At the r2SCAN+rVV10 level, one Si atom on free-standing monolayer h-BN with a single N vacancy (the relaxed defect's two sides differ, and one is called the upper) (remark: r2SCAN+rVV10 missed the one such barrier measured; only between two bound sites, not for getting free; leaving the opening costs more) shows a barrier to pass through the sheet from where it lands (from above) of 2.78 eV and a barrier to pass through the sheet from where it lands (from below) of 2.78 eV.
At the rev-vdW-DF2 on r2SCAN+rVV10 geometries level, one Mo atom on free-standing single-layer h-BN with a tetravacancy (one N and its three neighbours) where O replaces each of the 6 rim atoms (remark: not checked against measurements; the top is a crossing of two electronic states; assumes that the spin changes freely) shows a barrier to cross the sheet from its landing position of 0.76 eV.